With r2SCAN meta-GGA, we obtain for Y2CoAgC (P4/mmm) an electron occupation of the 2p subshell per carbon atom of 3.4 and a mean energy of the filled carbon 2p states measured from the Fermi level of -3.44 eV.
With r2SCAN meta-GGA, we obtain for orthorhombic indium(III) tungstate a band gap E_g neglecting spin-orbit coupling (r2SCAN) of 5.07 eV.
With r2SCAN+rVV10, we obtain for Sr₂Sc₂Bi₂P (I4/mmm) an Im ε_inter at ħω = 3 eV of 12 and an Im ε_inter at ħω = 5 eV of 6.4.
Calculations on CsHgAlF₆ (Imma) with HSE06 hybrid DFT yield a calculated bandgap energy of 4.6 eV.
Calculations on ZnFeO(PO₄) (Cc) with r2SCAN+U yield a theoretical density of 4.17 g/cm³.
With r2SCAN+rVV10, we obtain for NH₄OsCl₆ (P-1) an E_coh (SOC) of 3.24 eV per atom.
Calculations on C12H12Cu2N8 (P21/c) with r2SCAN+rVV10 yield an electron occupation of the 1s subshell per hydrogen atom of 0.6 and an occupied H 1s band centre relative to the VBM of -5.79 eV.
Calculations on NiPd₂Ag (P4/mmm) with r2SCAN meta-GGA yield an ω_p of 4.98 eV, a square root of the mean-square Fermi velocity of 4.99 ×10⁵ m/s, a figure of merit ρ_0λ of 11.6 ×10⁻¹⁶ Ω m², an ω_p,min of 3.98 eV, a largest principal value of ω_p of 5.41 eV and a resistivity × MFP along the best axis of 9.60 ×10⁻¹⁶ Ω m².
Calculations on BaNiGe₃ (I4mm) with r2SCAN meta-GGA yield an average Bader volume of Ba of 23.8 Å³, an average Bader volume of Ni of 15.5 Å³ and an average Bader volume of Ge of 20.7 Å³.
Calculations on Sb₃O₄F (Cc) with HSE06 hybrid DFT yield a calculated bandgap energy of 3.6 eV.
With r2SCAN+U+rVV10, we obtain for Rb₂NaMnI₆ (R-3m) a calculated bandgap energy of 0.0 eV.
Calculations on La6MnBi2 (P-62m) with r2SCAN+rVV10 yield a nearest-neighbour La–Mn distance of 3.11 angstrom and a nearest-neighbour La–Bi distance of 3.40 angstrom.
With r2SCAN meta-GGA, we obtain for MnCu₄Au (Cmmm) an electron occupation of the 3d subshell per manganese atom of 5.5, a mean energy of the filled manganese 3d states measured from the Fermi level of -3.35 eV, an electron occupation of the 3d subshell per copper atom of 9.8, a mean energy of the filled copper 3d states measured from the Fermi level of -2.93 eV, an electron occupation of the 5d subshell per gold atom of 9.7 and a mean energy of the filled gold 5d states measured from the Fermi level of -5.47 eV.
When BiTeI (P3m1) is measured, the optical gap is 0.39 eV (295 K, absorption). Calculations on BiTeI (P3m1) with HSE06 hybrid DFT yield a calculated bandgap energy of 1.7 eV.
Calculations on TaMoN (P4/nmm) with r2SCAN meta-GGA yield an electronic density of states at the Fermi level N(E_F) of 0.23 per eV per atom.
Calculations on RhPdInSn (F-43m) with r2SCAN meta-GGA yield an elastic modulus c11 of 171 GPa, an elastic modulus c12 of 133 GPa and an elastic modulus c44 of 40.8 GPa.
With r2SCAN meta-GGA, we obtain for YIn2Ga (P4/mmm) a resistivity–mean free path product along the worst axis of 14.3 ×10⁻¹⁶ Ω m².
Calculations on Zr₂IrGa (P2₁/m) with r2SCAN meta-GGA yield an electron occupation of the 4p subshell per gallium atom of 2.5 and a mean energy of the filled gallium 4p states measured from the Fermi level of -2.56 eV.
With r2SCAN+rVV10, we obtain for La₆Si₂AsTe₃ (C2/m) a mean energy of the filled tellurium 5p states measured from the Fermi level of -3.38 eV.
Calculations on FeZrTe2 (Pmna) with r2SCAN+rVV10 yield a calculated bandgap energy of 0.0 eV.
With r2SCAN+U, we obtain for Ba₂CrUO₆ (Fm-3m) a Cr-projected spin moment magnitude from a calculation with spin-orbit coupling of 2.44 μB and a U-projected spin moment magnitude from a calculation with spin-orbit coupling of 0.82 μB.
Calculations on TiNbSe (P4/nmm) with HSE06 hybrid DFT yield a calculated bandgap energy of 0.0 eV.
Calculations on Au6Zn8Ge (R-3) with r2SCAN meta-GGA yield a volume of 17 A^3/atom.
Calculations on Mg₂TiSn (P4/mmm) with r2SCAN meta-GGA yield an optical reflectivity R at 450 nm of 50 %, an optical reflectivity R at 550 nm of 50 %, an optical reflectivity R at 633 nm of 52 % and an optical reflectivity R at 650 nm of 53 %.